PET-MAD-S 1.6+D3(BJ) (machine-learned potential) run on Ta3NbAs3P (space group C2), +2.4% biaxial strain in the (001) plane, other dimensions held finished: energy relative to the unstrained cell = 23.28 meV/atom, mean in-plane stress, positive in tension = 8.802 GPa
PBEsol run on AlAsGa2P2 (space group P3m1, no. 156), -1% strain applied along the [1-100] axis finished: energy relative to the unstrained cell = 0.853 meV/atom, uniaxial stress, positive in tension = -1.239 GPa
GFN1-xTB (tight binding) run on Pb2SeTe (space group P4/mmm, no. 123), +1.5% strain applied along the [110] axis finished: energy relative to the unstrained cell = 5.686 meV/atom, uniaxial stress, positive in tension = 4.149 GPa
PET-MAD-S 1.6 (machine-learned potential) run on Cu3InO2 (space group P2, no. 3), +2.4% strain applied along the [100] axis finished: energy relative to the unstrained cell = 0.601 meV/atom, uniaxial stress, positive in tension = 0.557 GPa
PBEsol run on AsGa2P (space group P3m1, no. 156), biaxially strained by -2% in the (10-10) plane finished: energy relative to the unstrained cell = 9.617 meV/atom, mean in-plane stress, positive in tension = -3.568 GPa
Stillinger-Weber (force field) run on Cd3Hg3Zn2Se8 (space group Cmm2), +1.6% biaxial strain in the (001) plane finished: energy relative to the unstrained cell = 3.421 meV/atom, mean in-plane stress, positive in tension = 1.282 GPa
PET-OMAD-S (machine-learned potential) run on CrMgO4 (space group Cmcm, no. 63), -2% strain applied along the [001] axis finished: energy relative to the unstrained cell = 1.261 meV/atom, uniaxial stress, positive in tension = -1.797 GPa
GFN1-xTB (tight binding) run on CoNi3Si8 (space group Cmmm, no. 65), +1.5% strain applied along the [010] axis finished: energy relative to the unstrained cell = 0.208 meV/atom, uniaxial stress, positive in tension = 0.178 GPa
MACE-MPA-0 (machine-learned potential) run on AlInO3 (space group R3c), -3% uniaxial strain along [11-20] finished: energy relative to the unstrained cell = 7.824 meV/atom, uniaxial stress, positive in tension = -7.779 GPa
SevenNet-l3i5 (machine-learned potential) run on B2FeMo (space group Pmc2_1, no. 26), biaxially strained by -2% in the (100) plane finished: energy relative to the unstrained cell = 10.11 meV/atom, mean in-plane stress, positive in tension = -8.694 GPa
PBE+D3(BJ) run on AlAsGaSb (space group P3m1, no. 156), +1.6% strain applied along the [0001] axis finished: energy relative to the unstrained cell = 2.415 meV/atom, uniaxial stress, positive in tension = 1.880 GPa
PET-OMAD-S (machine-learned potential) run on AgNbO3 (space group Cmcm, no. 63), -0.5% strain applied along the [001] axis finished: energy relative to the unstrained cell = 0.268 meV/atom, uniaxial stress, positive in tension = -1.451 GPa
PBE run on beta-NTa2, +2.4% uniaxial deformation along [0001], cell otherwise fixed (remark: doubtful) finished: energy relative to the unstrained cell = 10.31 meV/atom
r2SCAN+D3(BJ) run on AlGaP2 (space group R3m, no. 160), biaxially strained by -3% in the (0001) plane finished: energy relative to the unstrained cell = 23.74 meV/atom, mean in-plane stress, positive in tension = -6.508 GPa
GFN1-xTB (tight binding) run on SSeW, two-dimensional crystal, +1.5% uniaxial strain along the shortest lattice vector, other dimensions fixed finished: energy relative to the unstrained cell = 2.320 meV/atom, uniaxial stress, positive in tension = 1.587 N/m
CHGNet 0.3.0 (machine-learned potential) run on Mn4ZnO8 (space group C2/m), +2.4% biaxial strain in the (001) plane, other dimensions held finished: energy relative to the unstrained cell = 9.543 meV/atom, mean in-plane stress, positive in tension = 5.205 GPa
PBEsol run on CdHgSSe (space group P3m1), +1.6% uniaxial strain along [0001], other dimensions held finished: energy relative to the unstrained cell = 1.657 meV/atom, uniaxial stress, positive in tension = 1.393 GPa
PBEsol run on GaInO3 (space group R3c, no. 161), biaxially strained by +2% in the (10-10) plane finished: energy relative to the unstrained cell = 6.854 meV/atom, mean in-plane stress, positive in tension = 5.151 GPa
SevenNet-l3i5 (machine-learned potential) run on Br6FeV, two-dimensional crystal, -1.6% equibiaxial in-plane strain (remark: not the ground state) finished: energy relative to the unstrained cell = 2.186 meV/atom, mean in-plane stress, positive in tension = -0.497 N/m
PBEsol run on GeO6Si2 (space group C222, no. 21), biaxially strained by +2% in the (100) plane finished: energy relative to the unstrained cell = 5.705 meV/atom, mean in-plane stress, positive in tension = 3.216 GPa
GFN1-xTB (tight binding) run on Pb3Se2Te (space group Immm), -2.4% uniaxial strain along [010], other dimensions held finished: energy relative to the unstrained cell = 15.86 meV/atom, uniaxial stress, positive in tension = -8.012 GPa
PBE run on Ge2HfN4O2Si (space group P1, no. 1), +2% uniaxial deformation along [010], cell otherwise fixed (remark: doubtful) finished: energy relative to the unstrained cell = 2.993 meV/atom
PBEsol run on HfO6Sr2Ti (space group Pmm2, no. 25), biaxially strained by +3% in the (010) plane finished: energy relative to the unstrained cell = 18.99 meV/atom, mean in-plane stress, positive in tension = 7.442 GPa
PBE run on Ge4Si5Sn3 (space group P3m1, no. 156), under biaxial strain of -1.5% in the (0001) plane, other dimensions fixed finished: energy relative to the unstrained cell = 5.561 meV/atom, mean in-plane stress, positive in tension = -2.396 GPa
PET-OMat-S (machine-learned potential) run on GaInP2 (space group P3m1, no. 156), +3% uniaxial deformation along [11-20], cell otherwise fixed finished: energy relative to the unstrained cell = 7.236 meV/atom, uniaxial stress, positive in tension = 3.185 GPa
PBE run on α-quartz SiO2 (space group P3221), +2% biaxial strain in the (0001) plane finished: energy relative to the unstrained cell = 2.015 meV/atom, mean in-plane stress, positive in tension = 1.545 GPa
r2SCAN run on Si3C5, sheet, -0.8% biaxial strain in its plane finished: energy relative to the unstrained cell = 2.934 meV/atom, mean in-plane stress, positive in tension = -2.512 N/m
PBE run on BaHf2O6Sr (space group Pmm2, no. 25), biaxially strained by +1% in the (100) plane finished: energy relative to the unstrained cell = 2.999 meV/atom
Tersoff (force field) run on WZ AsGa, +2.4% strain applied along the [0001] axis finished: energy relative to the unstrained cell = 4.013 meV/atom, uniaxial stress, positive in tension = 2.391 GPa
PBE+D3(BJ) run on Pt3Se4Te2 (space group P-3m1, no. 164), biaxially strained by -0.75% in the (0001) plane finished: energy relative to the unstrained cell = 1.312 meV/atom, mean in-plane stress, positive in tension = -1.317 GPa
WC run on Cs2F4Hg (space group I4/mmm, no. 139), biaxially strained by -3% in the (001) plane finished: energy relative to the unstrained cell = 6.212 meV/atom, mean in-plane stress, positive in tension = -1.572 GPa
PET-OMat-S (machine-learned potential) run on Ge3Se4Sn (space group C2/m, no. 12), under biaxial strain of +1% in the (001) plane, other dimensions fixed finished: energy relative to the unstrained cell = 1.701 meV/atom, mean in-plane stress, positive in tension = 1.110 GPa